Calculated properties

MgZn3O4 [P-43m], at 4 GPa
functional: DFT (r2SCAN)
V/N: 11.5 Å³/atom

RbMoSeO6 [P312]
functional: DFT-PBEsol
V/N: 15.8 Å³/atom

cubic Ag$_{2}$Sb [Fm-3m]
functional: hybrid DFT (HSE06)
V/N: 23.4 Å³/atom

cubic Mg$_{4}$SSe$_{3}$ [Pm-3m], at 12 GPa
functional: DFT-PBEsol
V/N: 17.1 Å³/atom

tetragonal LaLiOSe [P4/nmm]
functional: DFT-PBEsol
V/N: 18.4 Å³/atom

rhombohedral Ge$_{7}$Si [R3m]
functional: r²SCAN+SOC
V/N: 22.4 Å³/atom

tetragonal SrCa$_{3}$Hg$_{2}$Ge$_{2}$ [P-4m2]
functional: SCAN
V/N: 26.0 Å³/atom

cubic In$_{3}$BN$_{4}$ [P-43m]
functional: rSCAN
V/N: 12.5 Å³/atom